{"compound": "Tl₂Ru₂O₇", "space_group": "Fd3̄m", "method": "r2SCAN meta-GGA", "remark": "the magnetic order is undecided", "magnetic moment [μB per atom]": 0.0}
{"compound": "NaLiCuPO₄", "space_group": "P6₂", "method": "HSE06 hybrid DFT", "magnetic moment [μB per atom]": 0.0}
{"compound": "Cd₄Te₂SeS", "space_group": "I4̄", "method": "r²SCAN+rVV10", "magnetic moment [μB per atom]": 0.0}
{"compound": "Na₂Ba₄O₅", "space_group": "P1̄", "method": "r²SCAN+rVV10", "magnetic moment [μB per atom]": 0.0}